Compound, Space group, System, Method, Remark, Result, experimental value
Cd1 Cu1 Pd2, #225, -, DFT-r2SCAN, -, energy relative to competing phases 8 meV/atom; DOS(EF) 0.19 per eV per atom, -
CsK2YCl6, Fm-3m, -, r²SCAN+rVV10, -, magnetic moment 0.0 μB per atom, -
Mg(N3)2, Fd-3m, -, DFT-HSE06, -, calculated lowest direct bandgap 5.74 eV, -
As2 Cu1 U1, #129, -, DFT-r2SCAN, -, mass density 9.87 g/cc; cohesive energy per atom 4.45 eV atom⁻¹, density = 10.04 g/cm³ (tetragonal)
Ca2 La1 Tl1, #123, -, DFT-r2SCAN, -, formation energy per atom -0.3 eV atom⁻¹, -
Ti2NiAs, R3m, -, DFT-PBE, -, mass density 5.95 g/cc; energy relative to competing phases 407 meV/atom; cohesive energy per atom 4.92 eV atom⁻¹; DOS(EF) 0.47 per eV per atom, -
Ag3 S4 Sb1, #9, -, DFT-r2SCAN, -, calculated bandgap 0.6 eV, -
As1 Li1 Yb1, #129, -, DFT-r2SCAN, -, mass density 7.03 g/cc; energy relative to competing phases 29 meV/atom; cohesive energy per atom 3.34 eV atom⁻¹; DOS(EF) 0.23 per eV per atom, -
As2TeSe2, C2/m, -, rev-vdW-DF2, -, atomic volume 26 A^3/atom, -
Cu1 Ga1 Mn2, #129, compare: mixture, PBE against the same mixture, -, E(compound) − E(competing-phase mixture) in DFT-PBE -23 meV/atom, -
Cr1 Np1 O6, #84, -, r²SCAN+U, the magnetic order is undecided, maximum local magnetic moment 0.78 μ_B; volume magnetization μ0M 0.00 T; magnetic energy difference ΔE = E_other − EFM (lowest-energy other order) 0.0 meV per magnetic atom, -
As1 Be1 Ga1 Te1, #1, -, GLLB-SC, -, calculated offset of the lowest direct bandgap above the fundamental bandgap with the GLLB-SC functional 0.04 eV, -